BaSi2 (R-3m), La substituting for Ba, 1 in 8 / mBEEF / substitution energy -0.4 eV
tetragonal GaMoNbTi (P4mm, #99), neutral Ti_Nb defect, 32 atoms per supercell, pure elements as reference / DFT (PBEsol) / formation energy E_f -0.4 eV
K2NaSbO4 (I-4), (100) surface, 9.2 Å film / DFT (PBEsol) / calculated bandgap energy 2.7 eV
monoclinic Sn2Te5(100) slab (C2/m, #12), 17.5 Å thick layer / DFT (PBEsol) / E_vac − E_CBM 4.2 eV